{"compound": "ReO3-type tungstic oxide", "system": "biaxial ε∥ = +0.5%, (001) plane", "method": "GGA-PBE", "strain energy [meV per atom]": 1.391, "average in-plane stress (σxx + σyy)/2 (tensile > 0) [GPa]": 3.189}
{"compound": "YNbO4", "space_group": "P2/c", "method": "r²SCAN", "remark": "doubtful: it includes the strain energy of another functional's geometry", "formation energy per atom [eV per atom]": -3.52}